{"compound": "wurtzite ZnO", "space_group": "P63mc", "system": "F on O's site next to interstitial H, net spin 1 μB at charge +1 and 0 μB at charge 0", "method": "DFT-HSE06", "remark": "one charge is never the lowest (negative U); the pair isn't bound at some charges; one vibration describes it poorly; such barriers missed their lab check, and real ones can be far lower", "classical barrier to electron trapping by the defect in charge state +1, from configuration-coordinate curves [eV]": 0.01, "electron capture barrier from Marcus theory (initial charge state +1) [eV]": 0.01, "Eb (Marcus), hole capture, q = 0 [eV]": 0.00}
{"compound": "HfO2", "space_group": "Pca21", "system": "Y on Hf's site next to a vacancy of O, charge 0, spin 1/2, on the O site with 3 Hf at a mean 2.10 Å, about C1 symmetry, nucleus: Y with 7 O at 2.21 to 3.01 Å, part of the defect, 3.79 Å from the atom with the most spin", "method": "DFT-HSE06", "remark": "hardly checked against measurements for such a metal; the electron may be partly the host's own; the isotropic part lacks core polarization", "smallest-magnitude principal component of A(⁸⁹Y) [MHz]": -68.4, "intermediate-magnitude principal component of A(⁸⁹Y) [MHz]": -68.9, "largest-magnitude principal value of the ⁸⁹Y hyperfine tensor [MHz]": -87.8}
{"compound": "CO adsorbed on Ge(111), with one H on each top Ge atom", "system": "coverage 0.80 per nm², intact", "method": "RPBE-D3//r2SCAN+rVV10", "remark": "not checked against measurements", "adsorption energy E_ads (negative = exothermic) [eV]": -0.09}
{"compound": "the aqueous cleavage of the Hf-O bond of Hf(OH)3-OHf(OH)3 (a cluster model of HfO2) by water", "system": "2 further explicit waters, in pure water, hydrolysis", "method": "PBE0-D3(BJ)/SMD//B3LYP-D4", "remark": "this method missed its lab check; the change with temperature is unreliable; the metal has fewer neighbors than in many solids, so may react far more easily than its film; the metal may hold too few waters; ωB97M-V's barriers on metals are below measured ones; forms with a further bridge, which can be much lower, were left out", "log10 of the Eyring rate constant per bond (s⁻¹) in pure water at 80 °C": 6.2, "log10 of the Eyring rate constant per bond (s⁻¹) in pure water at 160 °C": 7.4}
{"compound": "a-InGaZnO₄ obtained at a quenching rate of 3 K ps⁻¹", "system": "O atom (bonded to 2 In and 1 Ga; 3.84 Å from the defect) at interstitial H (charge -1; as a hydroxyl; nearest metals Zn at 2.5 Å, In at 2.6 Å, In at 2.7 Å, In at 2.7 Å and In at 2.7 Å)", "method": "HSE06 on r2SCAN geometries", "remark": "such values missed their lab check; a learned potential made the glass; metals trap two of the electrons, and in HSE06 such forms are almost never as stable as charge +1; includes a lasting rearrangement of the glass", "¹⁷O quadrupolar coupling constant C_Q [MHz]": 5.60}
{"compound": "SiC (4H polytype, (0001̄) face, H-covered)", "system": "reaction NH2(g) + H* → NH3(g) (abstraction by a radical) at a surface C atom, 0.98 nm² cell", "method": "transition-state theory on HSE06-D3(BJ)//r2SCAN+rVV10 with a CCSD(T) cluster correction", "remark": "r2SCAN+rVV10 missed its lab check on barriers", "log10 of the barrier-crossing rate in s⁻¹ per vacant site from the gas phase at 1100 °C and 1 Torr": 3.8, "log10 of the barrier-crossing rate in s⁻¹ per vacant site from the gas phase at 1350 °C and 1 Torr": 4.0, "log10 of the barrier-crossing rate in s⁻¹ per vacant site from the gas phase at 1600 °C and 1 Torr": 4.2}
{"compound": "niobium mononitride", "space_group": "Fm3̄m", "system": "in shear on (110) along [001], other stresses relaxed", "method": "DFT-PBEsol", "remark": "not checked against measurements; in r2SCAN the structure is unstable, or nearly so, even before it's strained; another distortion may set in much earlier; the structure may change to another form before the highest stress; earlier instabilities weren't tested", "engineering shear strain at peak shear stress [%]": 49}
{"compound": "niobium subnitride", "space_group": "P3̄1m", "system": "point defect Li_Nb", "method": "optB86b-vdW on r2SCAN geometries", "remark": "not checked against measurements", "solution energy of Li relative to bulk Li and bulk Nb [eV]": 1.26}
{"compound": "(100)-oriented Si₀.₅Ge₀.₅ with a 2×1 surface whose dimer atoms each carry one F", "system": "etch step (*Si)GeF3 + HF(g) → *SiH + GeF4(g) (HF breaking the last Ge-Si back bond; once the site has reacted with 2 F2), at the Ge that starts bonded to F at 1.70, F at 1.76, F at 1.76, F at 2.27 and Si at 2.37 Å, whose 2.37 Å bond breaks, 1.22 nm² cell", "method": "HSE06-D3(BJ)//r2SCAN+rVV10 with a ωB97M-V cluster correction", "remark": "not checked against measurements; one random arrangement of the alloy", "E_ads = E(surface + reactant) − E(surface) − E(reactant) [eV]": -0.29}
{"compound": "a-In-Zn-O (cation ratio In:Zn = 1:1)", "system": "hydroxyl's O at interstitial H (charge +1)", "method": "r2SCAN with a full core hole", "remark": "such values missed their lab check; a learned potential made the glass; some sites aren't minima in HSE06; some sites include a lasting rearrangement of the glass", "O K-edge XANES onset shift vs. the same atom without the defect (max of 28 sites) [eV]": 2.27, "variability (1 SD) of the O K-edge absorption threshold shift across 28 sites [eV]": 0.31, "O K-edge XAS onset shift vs. the same atom without the defect (mean of the 9 sites with 2 In and 1 Zn nearest neighbors) [eV]": 1.74, "edge-onset shift of the O K-edge X-ray absorption, same atom with versus without the defect, mean over 8 sites bonded to 3 In [eV]": 1.89, "O K-edge XAS onset shift vs. the same atom without the defect (mean of the 6 sites with 1 In and 2 Zn nearest neighbors) [eV]": 1.94, "edge-onset shift of the O K-edge X-ray absorption, same atom with versus without the defect, mean over 4 sites bonded to 3 Zn [eV]": 1.72}
{"compound": "splitting of Hf(NH)I₃* into HfI₃* + NH* on the mixed hafnium/nitrogen-terminated HfN(100) surface", "method": "harmonic transition-state theory on RPBE//rev-vdW-DF2", "remark": "no saddle was found on the path", "log10 k_fwd (s⁻¹) at 200 °C": -11.9, "log10 k_fwd (s⁻¹) at 300 °C": -7.4, "log10 k_fwd (s⁻¹) at 400 °C": -4.2, "log10 of the reverse rate coefficient in s⁻¹ per surface site at 300 °C, for unit coverages of the reacting species": 8.9}
{"compound": "interstitially incorporated O close to where the HfO₂/SiO₂ stack meets a strained Si₀.₇₅Ge₀.₂₅(001) layer pseudomorphic to Si", "system": "0.0 Å into the Si0.75Ge0.25 from interface 1, the upper (001) face of Si0.75Ge0.25 against SiO2, bonded to 2 Si at charge 0, bonded to 2 Si at charge -2", "method": "DFT-HSE06", "remark": "one site in one model; its rebonding leaves an atom further out short of a bond", "total spin magnetization in charge state -2 [μ_B]": 0.00, "closest-neighbor bond length of the O atom, to Si, charge state -2 [Å]": 1.635, "IAO charge on the oxygen atom (q = -2) [e]": -0.94}
{"compound": "single Mn adatom at a close-packed step on the Au(100) surface", "method": "RPBE", "remark": "the same calculation in r2SCAN+rVV10 missed its lab check on metal adatoms", "adsorption energy at the base of the step, with respect to an isolated atom (negative means binding) [eV]": -2.923}
{"compound": "gallium(III) nitride", "space_group": "F4̄3m", "system": "in tension along [100], other stresses relaxed", "method": "DFT-PBEsol", "tensile stress (true) at 15% extension [GPa]": 32.6, "tensile stress (true) at 17.5% extension [GPa]": 38.6, "tensile stress (true) at 20% extension [GPa]": 44.4, "tensile stress (true) at 22.5% extension [GPa]": 49.8, "tensile stress (true) at 25% extension [GPa]": 54.7, "tensile stress (true) at 27.5% extension [GPa]": 59.0}
{"compound": "alpha-Al2O3", "space_group": "R-3c", "system": "Ge on Al's site next to Hf on Al's site, charge -2, atom: Hf with 6 O at 1.98 to 2.21 Å, part of the defect", "method": "HSE06 ΔSCF on r2SCAN geometries", "remark": "such values missed their lab check, which had only other elements; the frozen core may make Hf's shifts 10 to 20% too large; less sure, as charge may have moved towards the hole", "Hf 4f core-level binding energy shift relative to substitutional Hf on the Al site in charge state +1 [eV]": -2.87}
{"compound": "ZrO₂(1̄11) (monoclinic, hydroxylated, bridging OH at 4.5 nm⁻²)", "system": "N atom (in C16H41HfN4; bonded to 2 C and Hf; N-C 1.46 to 1.47 Å, N-Hf 2.03 Å) of reacted Hf(NEt2)4 (turned into C16H41HfN4 (with H from the slab, on O)), coverage 0.56 per nm²", "method": "r2SCAN on r2SCAN+rVV10 geometries", "remark": "other products may be lower", "ground-state partial charge on N from Bader analysis [e]": -1.28, "Bader charge on N in the core-hole state, including the charge of the hole [e]": -1.20, "change in adsorbate Bader electron population from the ground state to the core-hole state (overestimates electron transfer)": 0.08}
{"compound": "SiO₂ α-quartz (0001) surface with 9.7 geminal SiOH per square nanometre after addition of 2.8 HF per square nanometre", "system": "one impact of a neutral 50 eV Ar atom, incident along the normal, on a line that passes 1.49 Å from H 2.4 Å above the top and 1.65 Å from O 1.6 Å above the top, slab at 0 K, depths below the host's highest atom, negative above it", "method": "r2SCAN molecular dynamics", "remark": "the total energy wasn't well conserved; one trajectory, not a mean", "projectile kinetic energy at 27.6 fs [eV]": 25.69, "projectile kinetic energy at 29.6 fs [eV]": 18.57, "projectile kinetic energy at 47.8 fs [eV]": 2.87, "projectile kinetic energy at 94.3 fs [eV]": 0.66, "projectile kinetic energy at 175 fs [eV]": 0.21, "projectile kinetic energy at 252.1 fs [eV]": 0.63}
{"compound": "amorphous In-Zn oxide (In:Zn = 1:3)", "system": "O atom (bonded to 1 In and 3 Zn; 3.33 Å from the defect) at interstitial H (charge -1; as a hydroxyl; nearest metals In at 2.6 Å, Zn at 2.7 Å, In at 2.7 Å, Zn at 2.9 Å and Zn at 2.9 Å)", "method": "DFT-r2SCAN", "remark": "not checked against measurements; a learned potential made the glass; it may ionize in a larger cell; metals trap two of the electrons, and in HSE06 such forms are almost never as stable as charge +1; includes a lasting rearrangement of the glass; without the cell's charged background, about 0.2 eV higher per unit of positive charge; with the core hole its sign may differ", "O 1s binding energy shift without final-state effects, relative to the O average in the defect-free film [eV]": 0.22, "O 1s BE shift (initial state only, same atom, defective minus pristine) [eV]": -0.06}
{"compound": "Si(111)-(2×2) with adatoms and rest atoms, originally bare, with an adsorbed HCl density of 2.0 nm⁻²", "system": "1.53 nm² cell", "method": "r2SCAN+rVV10", "remark": "a rebuilt layer, which a real surface needn't reach; from a provisional projection", "average back-bond ICOHP to Si before surface modification (bonds that stay intact, surface Si that receives 1 added Cl) [eV]": -4.07, "⟨ICOHP⟩ of intact Si–Si backbonds, after modification, surface Si with 1 added Cl [eV]": -3.98}
{"compound": "aqueous Si-O bond rupture in the Si(NH₂)₂(OH)-OSiH₃ cluster model of Si oxynitride with H₂PO₄⁻ as the etching species", "system": "3 further explicit waters, etchant at 1 mol/L, associative path", "method": "B3LYP-D4/C-PCM", "remark": "this method missed its lab check; probably overstates the barrier, as another protonated group would leave first", "Gibbs free energy at 25 °C of the upper point relative to the lower point (points taken from the ωB97M-V barrier) [kJ mol⁻¹]": 59.4}
{"compound": "surface reaction between MoO₂I₂* and BH₂* giving MoO₂I* and BH₂I* on molybdenum (111)", "method": "RPBE//rev-vdW-DF2", "remark": "a bond is so stretched that an adsorbate may be little more than its pieces; the path's real top is probably higher; only an estimate, as no saddle converged; the top lies below the separated reactants or products", "E_act vs. separately adsorbed reactants [eV]": 1.54}
{"compound": "second intermediate in the cleavage of the Si–Ge bond of the SiGe cluster model SiH₂(GeH₃)-GeH₃ by HF₂⁻ in aqueous solution", "system": "6 further explicit waters, etchant at 1 mol/L, associative path; at this point: with the bond broken and a new group on the center", "method": "B3LYP-D4/C-PCM", "internuclear distance of the scissile Si–Ge bond to the leaving group [Å]": 4.040, "length of the new Si-F bond [Å]": 1.661, "bond angle between the newly attached and departing groups [deg]": 92}
{"compound": "beta-Ga2O3", "space_group": "C2/m", "system": "Fe on Ga's site next to Hf on Ga's site, in its lowest form at each charge", "method": "DFT-r2SCAN", "remark": "the supercell may bias an open shell's anisotropy; not checked against measurements", "formation energy sensitivity to equibiaxial tensile strain in the (001) plane for the defect with charge 0, ∂E_form/∂ε [meV/%]": -159, "formation energy change per unit tensile strain under [100] uniaxial stress, defect charge 0 [meV/%]": -39}
{"compound": "a-In-Zn-O (cation ratio In:Zn = 5:1)", "system": "In atom (bonded to 6 O at 2.06 to 2.46 Å), defect-free, quenched sample 5", "method": "DFT-r2SCAN", "remark": "such values missed their lab check, which had only other elements; a learned potential made the glass", "C_Q(¹¹⁵In) [MHz]": 170, "electric field gradient asymmetry parameter": 0.45}